{"formula": "CoSi2", "sg": "Fm-3m", "case": "Mg-for-Co substitution (Mg_{Co})", "xc": "RPBE on r2SCAN geometries", "remark": "not checked against measurements", "solution energy (against bulk Mg and bulk Co) [eV]": 3.51}
{"formula": "CHCHCHCC* → CCHCHCC* + H* on the Mo/N-terminated β-Mo2N(001) surface", "xc": "harmonic transition-state theory on rev-vdW-DF2", "remark": "this method missed its lab check on barriers", "log10 of the forward rate constant in s⁻¹ (200 °C)": 4.8, "log10 of the forward rate constant in s⁻¹ (300 °C)": 6.4, "log10 of the forward rate constant in s⁻¹ (400 °C)": 7.5, "log10 of the backward rate constant in s⁻¹ (300 °C, per site at unit coverages)": 6.2}